PBEsol on HSE06 geometries gives a vanadium dopant on a Si site in α-quartz SiO2 (charge 0, spin 1/2, about C2 symmetry, nucleus: O with 1 Si at 1.61 Å and 1 V at 1.77 Å, 1.77 Å from the atom with the most spin, mean of 2 alike) an isotropic ¹⁷O hyperfine coupling a of 5.54 MHz, an axial ¹⁷O hyperfine coupling b (A∥ = a + 2b) of -6.12 MHz, a quadrupole coupling eQVzz/h of ¹⁷O of -3.28 MHz and a net spin on the atom (in its Voronoi cell) of 0.028 electrons.